We ran a mean-field microkinetic model on RPBE//rev-vdW-DF2 (worse than guessing on published processes) on Rh thermal ALD on Rh(111) with RhF6 as the precursor and HCHO as the co-reactant (doses: 10 Pa for 2 s then 100 Pa for 10 s, with 5 s purges) (remark: this model missed its lab check; saturation is unsure, as dense layers rebuild the surface; etching; that may be false, as this functional puts deposition too far uphill; etching may be this functional's error) and found that its net Rh GPC at 400 °C is -1.2 atoms/nm². We ran a mean-field microkinetic model on optB88-vdW//rev-vdW-DF2 (worse than guessing on published processes) on RhSi deposition by thermal ALD on (011)-oriented, silicon-terminated RhSi (isostructural with MnP, b < a < c) exposed to cyclopentadienylbis(ethene)rhodium and then Si2H6 in each cycle (doses: 10 Pa for 2 s then 100 Pa for 10 s, with 5 s purges) (remark: this model missed its lab check; the model has no sink for the precursor's carbon, so any that stays limits growth; self-limited growth, with solid C favoured) and found that its net Rh GPC at 400 °C is 4.9 atoms/nm² and its net Si GPC at 400 °C is 6.6 atoms/nm².